## FeCoNi2 in No. 123, transition: Curie
r2SCAN linear response, Monte Carlo results
Curie temperature from linear response: 1890 K

## Ni8Cu in No. 139, transition: Curie
r2SCAN linear response, Monte Carlo results
Curie temperature from linear response: 633 K